{"formula": "zincblende boron nitride", "case": "(C_N–Mg_B) defect complex, charge -1, spin 1/2, about C3v symmetry, nucleus: B with 4 N at 1.56 to 1.57 Å, 2.71 Å from the atom with the most spin, mean of 3 alike", "xc": "r2SCAN on HSE06 geometries", "quadrupole coupling eQVzz/h of ¹¹B [MHz]": 0.08, "net spin on the atom (in its Voronoi cell) [electrons]": -0.001}